Computed values

Q: What does HSE give for As replacing Si in beta-trisilicon tetranitride (μ<sub>tot</sub>(q = -4) = 1 μB, μ<sub>tot</sub>(q = -5) = 0 μB) (remark: it has rearranged away from the named sites; one charge is never the lowest (negative U); an unsure charge correction)?
A: The E(4-/5-) - E<sub>VBM</sub> is 5.37 eV and the E<sub>CBM</sub> - E(4-/5-) is 0.39 eV.

Task: estimate the DD-r2SCAN result for interstitial Mo in m-hafnium(IV) oxide (ground-state configuration in each charge state) (remark: not checked against measurements).
Answer: E(2+/+) - E<sub>VBM</sub> 4.16 eV, rate of change with pressure of E<sub>T</sub> − E<sub>V</sub> for the (+2/+1) level 58 meV/GPa and rate of change with pressure of E<sub>C</sub> − E<sub>T</sub> for the (+2/+1) level -50 meV/GPa

Task: estimate the r2SCAN+rVV10 result for substitutional Se at the W site in a freestanding 2H-WSe<sub>2</sub> monolayer under a tensile biaxial strain of 2% (remark: such values missed their lab check).
Answer: E(+/0) - E<sub>VBM</sub> 0.03 eV, donor ionization energy (+/0) 1.43 eV, absolute (+1/0) transition level (vacuum level = 0) -5.41 eV, acceptor ionization energy (0/-) 1.22 eV, E<sub>CBM</sub> - E(0/-) 0.24 eV and absolute (0/-1) transition level (vacuum level = 0) -4.22 eV

Task: estimate the HSE result for interstitial N in 4H-SiC (space group P63mc) (net spin 1 μB at charge +2 and 0 μB at charge +1).
Answer: E(2+/+) - E<sub>VBM</sub> 0.11 eV and E<sub>CBM</sub> - E(2+/+) 3.03 eV

Q: What does HSE06 + a hydrogenic model with r2SCAN's band mass give for F replacing Se in hexagonal cadmium(II) selenide (remark: spin-orbit coupling matters here, and is left out; this method missed its lab check)?
A: The E(+/0) - E<sub>VBM</sub> is 1.57 eV and the donor ionization energy (+/0) is 0.02 eV.

Q: What does dielectric-dependent range-separated hybrid r2SCAN give for carbon adatom on a free-standing trigonal-prismatic (2H) WS<sub>2</sub> monolayer (remark: the same atoms are lower as another defect; such values missed their lab check)?
A: The E(2+/+) - E<sub>VBM</sub> is -0.13 eV, the E<sub>CBM</sub> - E(2+/+) is 3.05 eV, the absolute (+2/+1) transition level (vacuum level = 0) is -6.56 eV, the E(+/0) - E<sub>VBM</sub> is 1.35 eV, the donor ionization energy (+/0) is 1.58 eV and the absolute (+1/0) transition level (vacuum level = 0) is -5.08 eV.

Task: estimate the DD-r2SCAN result for Si on Zr's site next to interstitial H in monoclinic ZrO2 (space group P21/c) (in its lowest form at each charge) (remark: not checked against measurements).
Answer: E(+/-) - E<sub>VBM</sub> 3.91 eV, rate of change with pressure of E<sub>T</sub> − E<sub>V</sub> for the (+1/-1) level 18 meV/GPa and rate of change with pressure of E<sub>C</sub> − E<sub>T</sub> for the (+1/-1) level -16 meV/GPa

Q: What does DD-RSH-CAM give for Mg on Mo's site in 2H-MoS2 (space group P63/mmc)?
A: The acceptor ionization energy (0/-) is 0.23 eV and the E<sub>CBM</sub> - E(0/-) is 1.24 eV.

Q: What does DD-r2SCAN give for Au on Si's site next to C on Si's site in diamond cubic Si (space group Fd-3m) (net spin 1 μB at charge 0 and 2 μB at charge -1) (remark: the spin is unsure)?
A: The acceptor ionization energy (0/-) is 0.57 eV and the E<sub>CBM</sub> - E(0/-) is 0.57 eV.

Q: What does r2SCAN with HSE06 band edges + a hydrogenic model with r2SCAN's band mass give for interstitial Al in diamond-cubic Ge (space group Fd-3m) (remark: an unsure finite-size correction; a lower state may be missing; spin-orbit coupling matters here, and is left out; too shallow, from the light mass at Γ; this method missed its lab check)?
A: The E(+/0) - E<sub>VBM</sub> is 0.76 eV and the donor ionization energy (+/0) is 0.00 eV.

Task: estimate the HSE result for interstitial Ar in anatase titanium(IV) oxide (remark: the carriers may be the host's own; a lower state may be missing; the guest may have taken a host atom's site; the host's gap is unsure; this method missed its lab check).
Answer: E(2+/0) - E<sub>VBM</sub> 2.22 eV and E<sub>CBM</sub> - E(2+/0) 1.46 eV

Q: What does HSE give for interstitial P in hafnium zirconate (space group Cmmm, #65) (remark: a lower state may be missing; the host's gap may be too narrow; this method missed its lab check)?
A: The E(3+/-) - E<sub>VBM</sub> is 3.88 eV, the E<sub>CBM</sub> - E(3+/-) is 1.44 eV, the E(-/3-) - E<sub>VBM</sub> is 4.02 eV and the E<sub>CBM</sub> - E(-/3-) is 1.30 eV.

Q: What does DD-RSH-CAM give for interstitial B in FeSi-type RuSi (space group P213) (remark: an unsure finite-size correction; a lower state may be missing; spin-orbit coupling matters here, and is left out; a less sure level; a charge may not be stable; this method missed its lab check)?
A: The E(3+/2+) - E<sub>VBM</sub> is 0.11 eV and the E<sub>CBM</sub> - E(3+/2+) is 0.35 eV.

Task: estimate the DD-RSH-CAM result for interstitial N in rhombohedral diantimony tritelluride (space group R-3m, #166) (remark: an unsure finite-size correction; a lower state may be missing; spin-orbit coupling matters here, and is left out; a charge may not be stable; this method missed its lab check).
Answer: E(-/3-) - E<sub>VBM</sub> 0.20 eV and E<sub>CBM</sub> - E(-/3-) 0.08 eV

Task: estimate the DD-r2SCAN result for W replacing Al in aluminium nitride (ground-state configuration in each charge state) (remark: not checked against measurements).
Answer: E(2+/+) - E<sub>VBM</sub> 2.62 eV, rate of change with pressure of E<sub>T</sub> − E<sub>V</sub> for the (+2/+1) level 0 meV/GPa and rate of change with pressure of E<sub>C</sub> − E<sub>T</sub> for the (+2/+1) level 44 meV/GPa

Q: What does HSE give for Pd on Mg's site in MgO (space group Fm-3m) (in its lowest form at each charge) (remark: not checked against measurements)?
A: The acceptor ionization energy (0/-) is 4.25 eV, the rate of change with pressure of E<sub>T</sub> − E<sub>V</sub> for the (0/-1) level is 31 meV/GPa and the rate of change with pressure of E<sub>C</sub> − E<sub>T</sub> for the (0/-1) level is 33 meV/GPa.